Computed values

* Ba$_4$O$_{12}$Re$_2$V (R$\bar{3}$m): PBE+U largest atomic spin magnetic moment 2.270 Bohr magnetons
* C$_2$Cs$_2$Pt (P$\bar{3}$m1), (10$\bar{1}$0) plane strained biaxially by -2.25%: AM05 (remark: doubtful) hole eff. mass (directional harmonic avg.) 0.297 m0
* Cu$_9$EuMg$_2$ (P6$_3$/mmc): r2SCAN+D3(BJ) theoretical energy gap 0.00 eV
* InN$_4$Sc$_2$Y (C2/m): PBE0 theoretical energy gap 2.69 eV
* N$_8$Si$_5$Ti (I$\bar{4}$): DFT (PBEsol) theoretical lowest direct band-gap energy E$_{dir}$ 2.633 eV
* CN$_2$Ta$_3$ (Amm2): DFT (PBEsol) electronic density of states near the Fermi level (within about 0.4 eV) 0.252 states/eV per atom
* AlFeLa$_2$O$_6$ (P4/mmm): DFT (PBE) V/N 11.3 Å³/atom
* C$_6$MoNbRu$_4$ (P$\bar{6}$m2), [0001] axis strained uniaxially by +4.5%: MACE-MPA-0 (machine-learned potential) strain-induced change in total energy 32.25 meV atom⁻¹, σ (uniaxial, tension positive) 23.54 GPa